Computed values

[r²SCAN with a full core hole] amorphous 2:2:1 indium-gallium-zinc oxide, O atom (neighbours Ga at 1.95 Å (which has 5 O), Ga at 2.05 Å (5 O), In at 2.19 Å (5 O), In at 2.29 Å (6 O)), no defects, quench #7, broadening = 1 eV, energy calibrated to expt. ZnO peak (remark: such values missed their lab check; a learned potential made the glass): onset of the O K-edge absorption (where the cross-section reaches 0.25 Mb) = 532.21 eV, centroid of the O K-edge absorption (over 528 to 548 eV) = 538.67 eV, peak energy of the O K-edge absorption (1st of 3 peaks) = 534.7 eV, peak energy of the O K-edge absorption (2nd of 3 peaks) = 538.0 eV, peak energy of the O K-edge absorption (3rd of 3 peaks) = 542.1 eV
[r2SCAN] FeAl (space group Pm3̄m, #221), pure shear stress on the (112) plane in the [1̄1̄1] direction (remark: a lower, probably false magnetic state was set aside; run without spin, though a magnetic state lies lower at the highest stress; past the first instability in r2SCAN): volume change (at 26.2% shear strain) = 2.1 %, volume change (at 27.1% shear strain) = 2.3 %, volume change (at 28% shear strain) = 2.3 %
[r2SCAN] low-density a-InGaZnO₄ (4.75 g/cm³) with interstitial O, site whose relaxed q = 0 state is a peroxy group, bonds in Å: first O to Zn 1.92 and In 2.20, second O to In 2.14 and 2.31 (remark: a learned potential made the glass; not checked against measurements, and a related check on crystals missed; the RPA puts such levels lower in energy; one site in one model; includes a lasting rearrangement of the glass): transition level below conduction band (0/-2) = 0.80 eV
[ωB97X-D3(BJ)] gaseous MnCp(C2Me2)(CO)⁺, doublet, cation of: (2-butyne)(carbonyl)(cyclopentadienyl)manganese (remark: a ground state's spin is unsure): shortest Mn-C distance (center to ligand) = 1.854 Å, longest Mn-C distance (center to ligand) = 2.157 Å, C-Mn-C2Me2 angle = 99 degrees, C-Mn-Cp angle = 119 degrees, C2Me2-Mn-Cp angle = 142 degrees